Computed values

| compound | space group | system | theory | result |
|---|---|---|---|---|
| Pu2In3Bi3 | Pmmm | - | r²SCAN | volume 27.7 Å³ per atom |
| SrGe4O9 | P321 | - | r²SCAN | bulk modulus 100 GPa |
| In5SnSb3Te | P1 | chlorine at an interstitial site (Cl_i) | the study of a defect (r²SCAN+rVV10, against HSE06's band edges) | defect's formation energy in mid-gap, under the growth that favours it 1.31 eV; interstitial's formation energy in mid-gap, from its element -0.71 eV |
| Rh5Sn3 | Pbam | - | r²SCAN | bulk modulus 187 GPa |